First-principles data

We ran r2SCAN meta-GGA on Pt3Ba5 (space group C2/m) and found that its mass density is 7.49 g/cm^3, its decomposition energy (negative if stable) is 59 meV atom⁻¹, its atomisation energy per atom is 4.10 eV per atom and its density of states at the Fermi level is 0.59 per eV per atom. We ran HSE06 hybrid DFT on Tb(CN2)F (space group Cmcm) and found that its mass density is 6.06 g/cm^3 and its decomposition energy (negative if stable) is 30 meV atom⁻¹. We ran r2SCAN+rVV10 on Rh4KAs12 (space group Im-3) and found that its mass density is 7.18 g/cm^3, its decomposition energy (negative if stable) is -8 meV atom⁻¹, its atomisation energy per atom is 4.12 eV per atom and its density of states at the Fermi level is 0.37 per eV per atom. When ZrNa2O3 (space group C2/c) is calculated with r2SCAN meta-GGA, the mass density is 4.26 g/cm^3, the decomposition energy (negative if stable) is 44 meV atom⁻¹ and the atomisation energy per atom is 5.49 eV per atom. In experiments on ZrNa2O3 (hexagonal), the density is 4 g/cm³. When Ta24B6OTe47 (space group Pm) (no spin) is calculated with r2SCAN+rVV10, the mass density is 8.47 g/cm^3, the atomisation energy per atom is 5.11 eV per atom and the density of states at the Fermi level is 0.233 per eV per atom. We ran r2SCAN meta-GGA on ThFe2Si2 (space group I4/mmm) (no spin) and found that its mass density is 8.54 g/cm^3, its atomisation energy per atom is 5.43 eV per atom and its density of states at the Fermi level is 0.65 per eV per atom. When Zn6Pt5 (space group Immm) is calculated with r2SCAN meta-GGA, the mass density is 13.87 g/cm^3, the decomposition energy (negative if stable) is 28 meV atom⁻¹, the atomisation energy per atom is 3.96 eV per atom and the density of states at the Fermi level is 0.22 per eV per atom. When Co2Ti3 (space group P4/mmm) (no spin) is calculated with r2SCAN meta-GGA, the mass density is 6.36 g/cm^3, the atomisation energy per atom is 4.90 eV per atom and the density of states at the Fermi level is 1.06 per eV per atom. We ran r2SCAN meta-GGA on CoBa3N3 (space group P6_3/m) (no spin) and found that its mass density is 5.59 g/cm^3, its atomisation energy per atom is 4.15 eV per atom and its density of states at the Fermi level is 0.809 per eV per atom. When ReAl6 (space group Cmcm) is calculated with r2SCAN meta-GGA, the mass density is 5.15 g/cm^3, the decomposition energy (negative if stable) is 15 meV atom⁻¹, the atomisation energy per atom is 4.37 eV per atom and the density of states at the Fermi level is 0.20 per eV per atom. As measured, it has a density of 5.1 g/cm³ (X-ray). When AuTi6Sb (space group Pm-3) is calculated with r2SCAN meta-GGA, the mass density is 7.40 g/cm^3, the decomposition energy (negative if stable) is 1 meV atom⁻¹, the atomisation energy per atom is 4.67 eV per atom and the density of states at the Fermi level is 0.71 per eV per atom. When Tl3Th (space group Pm-3m) is calculated with r2SCAN meta-GGA, the mass density is 12.65 g/cm^3, the decomposition energy (negative if stable) is -59 meV atom⁻¹, the atomisation energy per atom is 3.28 eV per atom and the density of states at the Fermi level is 0.65 per eV per atom. As measured, it has a density of 13.11 g/cm³ (L12, 298 K, X-ray powder diffraction).